{"formula": "orthorhombic BiCuO2", "sg": "Immm", "xc": "SevenNet-0 (machine-learned potential)", "relative total energy (Pma2 phase taken as zero) [meV per atom]": -142.8}